Computed values

formula & space group & system & theory & remark & result \\
\hline
TiN(111)/m-HfO$_{2}$(001)/TiN(111) stack & - & Hf atom (bonded to 5 O at 1.97 to 2.23 Å; bonded to the added O; 2.6 Å into the monoclinic HfO2(001) from the electrode's outer plane) at interstitial O (0.9 Å outside the electrode's outer plane) in a stack & PBEsol ΔSCF on r2SCAN geometries & atoms' shifts narrowly missed their lab check; one small model of the interface; a final state screened by an electron from the metal, up to 1 eV under the poorly screened one; the oxide's binding energies are probably too high & difference of the Hf 4f binding energy from that of gaseous HfF4 (the solid's counted from the Fermi level, and the gas's from the vacuum level) -9.23 eV \\
aluminium nitride (AlN) & - & interstitial Co, orientation-averaged, defect charge +1, spin moment 2 μ$_{B}$, concentration 1·10²⁰ cm⁻³, neglecting scattering by free electrons and holes & r2SCAN + T-matrix and Boltzmann transport & this method missed its lab check on dopants that give free carriers; the defect's scattering is probably a little low; leaves out scattering by the defect's spin or reorientation & lattice thermal conductivity at 300 K (free paths limited by boundaries to 20 nm) 27.8 W/(m K); lattice thermal conductivity at 300 K (free paths limited by boundaries to 100 nm) 56.6 W/(m K); lattice thermal conductivity at 300 K (free paths limited by boundaries to 1000 nm) 95.0 W/(m K) \\
baddeleyite (zirconium(IV) oxide) & - & interstitial Co & HSE & a lower state may be missing; less sure for a partly filled d or f shell; the host's gap may be too narrow; this method missed its lab check & transition level below conduction band (0/-1) 0.34 eV \\
(2×1) reconstruction of clean Si(001) & - & gain peak (mostly the Ge-H stretch of GeH2 bonded to C and Si) in the infrared difference spectrum (after less before, reacting groups only, field normal to the surface, 20 cm-1 line width) of the step GeH3CH3(g) → GeH2CH3* + H* (at the two atoms of one dimer (bare Si and bare Si)), in-plane cell area of 2.4 nm² & r2SCAN+rVV10 & the product may have lower forms & harmonic wavenumber 2126 cm-1 \\
polar orthorhombic (Pca21) ZrO2 with Er on 6.25% of the cation sites and compensating vacancies on 1.56% of the O sites & - & (111) film at -2% biaxial strain, one quasi-random Zr30Er2O63 cell, uniform polarization reversal with the polar and spacer layers swapping roles & GGA-PBEsol & the same calculation in r2SCAN+rVV10 missed its lab check; real films switch at far lower fields & intrinsic coercive field from the path's steepest slope (forward) 7.9 MV/cm; intrinsic coercive field from the path's steepest slope (backward) 5.4 MV/cm \\
α-cristobalite SiO$_{2}$(101) with a single-silanol density of 4.9 nm⁻² & - & reaction O-H* + Si(NMe2)4 → O-Si(NMe2)3* + HNMe2 (first ligand exchange), in-plane supercell area of 1.63 nm² & r2SCAN+rVV10 & - & length of the new Si-O bond in the product 1.63 Å \\
amorphous gallium zinc oxide with an atomic Ga:Zn ratio of 2:1 & - & H atom (of a hydroxyl; nearest O at 0.996 and 1.71 Å; its O has Ga at 1.85 Å (which has 4 O), Ga at 1.90 Å (4 O)) at interstitial H (charge -1; as a hydroxyl; nearest metals Ga at 2.4 Å, Ga at 2.4 Å, Ga at 2.6 Å, Ga at 2.9 Å and Ga at 3.0 Å) & HSE06 on r2SCAN geometries & such values missed their lab check, which had only other elements; a learned potential made the glass; metals trap two of the electrons; includes a lasting rearrangement of the glass & quadrupole coupling C_Q of ²H 0.201 MHz; field-gradient asymmetry η 0.11 \\
the reaction Ir(C2H4)2(Cp)* → Ir(C2H4)2* + (Cp)* on Ir(111) precovered with 1.2 (Cp) per nm² & - & 1.61 nm² cell & optB88-vdW//rev-vdW-DF2 & the same calculation in rev-vdW-DF2 missed its lab check on clean surfaces' barriers; DFT didn't follow the whole path & activation barrier from the adsorbed reactant 1.08 eV \\
amorphous ZnSnO3 & - & reaction Sn-O + NH3 → Sn-NH2 + H-O of one molecule with one Sn-O bond, at one 1.96 Å bond picked for a low transition state, with the attacked Sn bonded to 5 O, and the leaving O to 1 Sn and 2 Zn at angles of 110° and 112° to the bond, before the molecule comes & r2SCAN+rVV10 & a learned potential made the glass & Bader charge of the attacked Sn 2.46 e; Bader charge of the leaving O -1.24 e \\
N replacing O, plus added F, near the interface of an amorphous SiO$_{2}$ layer on amorphous InGaZnO$_{4}$ & - & within non-crystalline InGaZnO$_{4}$, 3.0 Å from interface no. 1 & HISS & one site in one model; includes a wider rearrangement of the stack; not checked against measurements & binding energy (positive if bound) relative to a free F atom (charge 0 before and after) 3.32 eV \\
gallium mononitride (GaN) & - & Zn on the Ga site adjacent to Zn on the Ga site, charge -1, spin 1/2, about Cs symmetry, nucleus: Ga with 4 N at 1.92 to 1.95 Å, 3.7 Å from the atom with the most spin, mean of 2 alike & r2SCAN on HSE06 geometries & - & quadrupole coupling eQVzz/h of ⁶⁹Ga -6.48 MHz; net spin on the atom (in its Voronoi cell) -0.002 electrons \\
vacant O site with H and F introduced, near the interface of amorphous Al$_{2}$O$_{3}$ on amorphous InGaZnO$_{4}$ & - & within non-crystalline Al$_{2}$O$_{3}$, 5.1 Å from interface no. 1 & HISS & one site in one model; not checked against measurements & binding energy (positive if bound) relative to a free H atom and a free F atom (charge +1 before and after) 6.87 eV; binding energy (positive if bound) relative to a free H atom and a free F atom (charge 0 before and after) 8.99 eV \\
zincblende aluminum monophosphide & F-43m & Gd on the Al site, under the most favourable growth conditions for the dopant, Δμ_Gd = -3.63 eV and Δμ_Al = -1.43 eV relative to the elemental phases & r2SCAN with HSE06 band edges & the guest's 4f shell is frozen; not checked against measurements & formation energy with Fermi level at valence band top (charge 0) 2.40 eV; formation energy with Fermi level in mid gap 2.40 eV \\
Al7BN8 & Cm & Er on Al's site, an ordered alloy, on the 4b site with 4 N neighbours at a mean 1.90 Å & DD-RSH-CAM & this charge state isn't settled & distance from the Er atom to its nearest neighbour, N (charge +3) 2.16 Å; displacement of the Er atom from the lattice site (charge +3) 0.36 Å; distance from the Er atom to its nearest neighbour, N (charge +2) 2.14 Å; displacement of the Er atom from the lattice site (charge +2) 0.30 Å; distance from the Er atom to its nearest neighbour, N (charge 0) 2.15 Å; displacement of the Er atom from the lattice site (charge 0) 0.18 Å \\
fluorine substituting for oxygen in amorphous InGaZnO$_{4}$ & - & at an O site with original bond lengths of 1.85 and 1.86 Å (Ga–O) and 2.11 Å (Zn–O) & HISS & a learned potential made the glass; not checked against measurements; one site in one model & Fermi level, counted upwards from the conduction band minimum, at which the ion takes two electrons and parts into a neutral O vacancy and a distant ion (charge +1) 0.23 eV \\
an O vacancy with added N near the interface of Al2O3 on Al0.25Ga0.75N(0001) & - & 0.8 Å into the amorphous Al2O3 from interface 1, the Ga face, (0001), of Al0.25Ga0.75N against Al2O3 & HSE & one site in one model & net spin moment (charge state +2) 1 μB; length of the N atom's shortest bond, to N (charge state +2) 1.393 Å; intrinsic atomic orbital (IAO) charge of the N atom (charge state +2) -0.39 e; largest Hirshfeld spin of one atom, on N (charge state +2) 0.53 μB \\
the reaction CH4* → CH3* + H* on Si-terminated Mo3Si(110) precovered with 7.4 CH3 per nm² & - & 1.35 nm² cell & harmonic transition-state theory on rev-vdW-DF2 & this method missed its lab check on clean surfaces' barriers; the layer rearranges into a lower form than its reference; the layer has a lower arrangement that the search missed; the barrier may be too high, as the path starts above the reactants' lowest state; the layer rearranges into a higher form than its reference, and a lower one may exist & log10 of the backward rate constant in s⁻¹ (300 °C, per site at unit coverages) 9.2 \\
uncovered (110) face of molybdenum & - & band of the umbrella of CH3 bonded to Ga (one mode per cell) at the reacting site after the step GaMe3 → GaMe2* + Me*, in-plane cell area of 1.1 nm² & r2SCAN+rVV10 & not checked against measurements; the product may have lower forms & infrared intensity (per cell, field normal to the surface) 0.0 km/mol \\
amorphous indium zinc oxide with an atomic In:Zn ratio of 1:1 & - & Zn atom (bonded to 4 O; 4.00 Å from the defect) at an O vacancy (charge +2; the missing O was bonded to 2 In and 2 Zn; nearest metals In at 2.4 Å, In at 2.7 Å, Zn at 2.7 Å, Zn at 2.7 Å and Zn at 2.7 Å) & HSE06 on r2SCAN geometries & such values missed their lab check; a learned potential made the glass & quadrupole coupling C_Q of ⁶⁷Zn 20.3 MHz \\
cubic diamond (carbon) & - & substitutional Co atom, charge -2, spin 3/2, about Td symmetry, nucleus: C with 4 C at 1.54 Å, 3.56 Å from the atom with the most spin, mean of 6 alike & DD-PBE0 on HSE06 geometries & - & isotropic ¹³C hyperfine coupling a -0.34 MHz; axial ¹³C hyperfine coupling b (A∥ = a + 2b) 0.37 MHz; net spin on the atom (in its Voronoi cell) 0.000 electrons \\
fourth intermediate in the aqueous cleavage of the Si-O bond of Si(NH2)2(OH)-OSiH3 (a cluster model of silicon oxynitride) by two HF & - & 3 further explicit waters, etchant at 1 mol/L, its parts already together, associative path; at this point: adduct & B3LYP-D4/C-PCM & - & Si-O distance (bond to the leaving group) 1.906 Å; Si-F distance (new bond) 1.706 Å; angle between the new bond and the bond to the leaving group 84 degrees \\
insertion Sn(CH$_{3}$)$_{4}$(g) + GeH$_{2}$(g) → Sn(GeH$_{2}$CH$_{3}$)(CH$_{3}$)$_{3}$(g) & - & - & transition-state theory with Eckart tunneling on ωB97M-V//ωB97X-D3(BJ) & this method missed its lab check on rates; may be far slower at low pressure & log10 of the reaction probability per collision (100 °C, high-pressure limit) -6.7; log10 of the reaction probability per collision (200 °C, high-pressure limit) -6.2; log10 of the reaction probability per collision (300 °C, high-pressure limit) -5.8; log10 of the reaction probability per collision (400 °C, high-pressure limit) -5.5 \\
amorphous In$_{2}$O$_{3}$ (a-In$_{2}$O$_{3}$) & - & O atom (neighbours In at 2.10 Å (which has 4 O), In at 2.17 Å (5 O), In at 2.24 Å (6 O), In at 2.41 Å (5 O); 2.57 Å from the defect) at an O vacancy (charge +2; the missing O was bonded to 3 In; nearest metals In at 2.2 Å, In at 2.4 Å, In at 2.6 Å, In at 3.0 Å and In at 3.4 Å), convolved with a 1 eV broadening function, energies calibrated on the observed peak of ZnO & LAK with a full core hole on r2SCAN geometries & such values missed their lab check; a learned potential made the glass & onset of the O K-edge absorption (where the cross-section reaches 0.25 Mb) 531.50 eV; centroid of the O K-edge absorption (over 528 to 548 eV) 537.75 eV; peak energy of the O K-edge absorption (the only peak) 533.3 eV \\
gas-phase abstraction Ru(chd)(CO)3 + Br → Ru(cyclo[CH2CHCHCHCHCH])(CO)3 + HBr & - & chd: 1,3-cyclohexadiene & transition-state theory with Eckart tunneling on ωB97M-V//ωB97X-D3(BJ) & not checked against measurements; overstated, as the saddle lies below the reactants & log10 of the rate constant in cm³ molecule⁻¹ s⁻¹ (100 °C, high-pressure limit) -11.6; log10 of the rate constant in cm³ molecule⁻¹ s⁻¹ (200 °C, high-pressure limit) -11.7; log10 of the rate constant in cm³ molecule⁻¹ s⁻¹ (300 °C, high-pressure limit) -11.7; log10 of the rate constant in cm³ molecule⁻¹ s⁻¹ (400 °C, high-pressure limit) -11.6 \\